First-principles data

Task: estimate the the study of a defect (r²SCAN+rVV10, against HSE06's band edges) result for In on Sn's site in AgAlSn2S4 (P21/c).
Answer: dopant's formation energy in mid-gap 0.56 eV

Q: What does the study of a defect (r²SCAN, against HSE06's band edges, with one trapped carrier's self-interaction removed) give for Li on Mg's site in Mg3B2N4 (Ccce)?
A: The dopant's formation energy in mid-gap is 1.62 eV.

Q: What does the study of a defect (r²SCAN, against HSE06's band edges) give for Be on B's site in SrB5C2N2H3 (P1)?
A: The dopant's formation energy in mid-gap is 0.90 eV.

Q: What does the study of a defect (r²SCAN, against HSE06's band edges) give for Sb incorporated on the Te sublattice in GaCuSiTe$_{4}$ (I$\bar{4}$)?
A: The dopant's formation energy in mid-gap is 1.42 eV.

Q: What does the study of a defect (r²SCAN, against HSE06's band edges, with one trapped carrier's self-interaction removed) give for Be incorporated on the Al sublattice in Al$_{3}$TlRbCs$_{3}$S$_{8}$ (Cc)?
A: The dopant's formation energy in mid-gap is 0.70 eV.

Task: estimate the the study of a defect (r²SCAN+rVV10, against HSE06's band edges) result for N incorporated on the O sublattice in AgK$_{5}$O$_{2}$S (P4/mmm).
Answer: dopant's formation energy in mid-gap 2.99 eV

Q: What does the study of a defect (r²SCAN, against HSE06's band edges) give for Al on Ti's site in LiGaTi2N4 (I-4)?
A: The dopant's formation energy in mid-gap is 0.86 eV.

Q: What does the study of a defect (r²SCAN, against HSE06's band edges, with one trapped carrier's self-interaction removed) give for Zr incorporated on the Ta sublattice in Ta$_{2}$O$_{5}$ (tantala) (Pmmn)?
A: The dopant's formation energy in mid-gap is 0.80 eV.

Q: What does the study of a defect (r²SCAN, against HSE06's band edges) give for B incorporated on the Si sublattice in GaCaSiN$_{3}$ (Cc)?
A: The dopant's formation energy in mid-gap is 1.91 eV.

Task: estimate the the study of a defect (r²SCAN, against HSE06's band edges, with one trapped carrier's self-interaction removed) result for B on C's site in KSc(CO3)2 (R-3).
Answer: dopant's formation energy in mid-gap 0.14 eV

Task: estimate the the study of a defect (r²SCAN, against HSE06's band edges, with one trapped carrier's self-interaction removed) result for Zn incorporated on the Ga sublattice in ordered K$_{0.5}$Na$_{0.5}$GaO$_{2}$ (I$\bar{4}$).
Answer: dopant's formation energy in mid-gap 0.46 eV

Q: What does the study of a defect (r²SCAN, against HSE06's band edges, with one trapped carrier's self-interaction removed) give for B on Si's site in KAgZnSiO4 (Pc)?
A: The dopant's formation energy in mid-gap is 1.14 eV.

Task: estimate the the study of a defect (r²SCAN+rVV10, against HSE06's band edges) result for Ga incorporated on the Ge sublattice in Sc$_{2}$Ge$_{3}$Br$_{6}$Cl$_{6}$ (P$\bar{3}$1m).
Answer: dopant's formation energy in mid-gap 0.95 eV

Task: estimate the the study of a defect (r²SCAN, against HSE06's band edges) result for Sb incorporated on the Te sublattice in NbCuTlRbOTe$_{3}$ (P2$_{1}$/c).
Answer: dopant's formation energy in mid-gap 1.03 eV

Task: estimate the the study of a defect (r²SCAN, against HSE06's band edges, with one trapped carrier's self-interaction removed) result for Na incorporated on the Ca sublattice in Ca$_{2}$BaO$_{3}$ (P$\bar{3}$m1).
Answer: dopant's formation energy in mid-gap -0.32 eV

Q: What does the study of a defect (r²SCAN+rVV10, against HSE06's band edges, with one trapped carrier's self-interaction removed) give for Li on Zn's site in Cd2Zn2PSe2Br (Pc)?
A: The dopant's formation energy in mid-gap is 1.34 eV.

Task: estimate the the study of a defect (r²SCAN, against HSE06's band edges, with one trapped carrier's self-interaction removed) result for B on Si's site in LiGaSi2N4 (I-4).
Answer: dopant's formation energy in mid-gap 2.14 eV

Q: What does the study of a defect (r²SCAN, against HSE06's band edges, with one trapped carrier's self-interaction removed) give for Ca incorporated on the La sublattice in IrLaO$_{3}$ (Pnma)?
A: The dopant's formation energy in mid-gap is -0.52 eV.

Q: What does the study of a defect (r²SCAN+rVV10, against HSE06's band edges, with one trapped carrier's self-interaction removed) give for Li incorporated on the Zn sublattice in Zn$_{2}$AsCl (I$\bar{4}$2d)?
A: The dopant's formation energy in mid-gap is 1.43 eV.

Q: What does the study of a defect (r²SCAN+rVV10, against HSE06's band edges, with one trapped carrier's self-interaction removed) give for Li incorporated on the Be sublattice in PdBeI$_{4}$ (Ibam)?
A: The dopant's formation energy in mid-gap is 1.04 eV.

Task: estimate the the study of a defect (r²SCAN+rVV10, against HSE06's band edges) result for Cs incorporated on the Ba sublattice in MgBa$_{2}$H$_{6}$ (Fm$\bar{3}$m).
Answer: dopant's formation energy in mid-gap 1.40 eV